Calculated properties

LDA run on chalcopyrite silver thiogallate, +1% biaxial strain in the (001) plane finished: energy relative to the unstrained cell = 0.837 meV/atom, mean in-plane stress, positive in tension = 0.702 GPa
PW91 run on trigonal yttrium scandium gallium nitride (Y₃Sc₂GaN₆) [P3m1, No. 156], +1.6% biaxial strain in the (11-20) plane finished: hole mass (harmonic mean over directions) = 0.671 m_e
GW (G0W0@PBE) run on monoclinic ordered Zr₀.₅Ti₀.₅Cl₄ [P2, No. 3] finished: calculated smallest direct gap = 5.064 eV
r2SCAN run on Ni7AuIn4 [P2/m], +4.5% shear strain between [100] and [010] finished: mean distance to the nearest neighbour = 2.561 Å, shortest distance from In to its first shell of neighbours = 2.514 Å
PBE run on Mg2GeO4 [P-3m1], +0.5% biaxial strain in the (0001) plane finished: static permittivity = 9.2
PET-OMat-S (machine-learned potential) run on tetragonal ordered Ru₂Hf₀.₅Zr₀.₅Si₂ [P4/mmm, No. 123] finished: volume = 15.6 Å³/atom
r2SCAN run on rhombohedral lead titanium tin oxide (PbTi₂SnO₆) [R32, No. 155] finished: calculated band gap = 1.35 eV
PET-OMat-S (machine-learned potential) run on tetragonal Ni₅Zn₄Sn intermetallic [P4/mmm, No. 123] finished: volume = 12.8 Å³/atom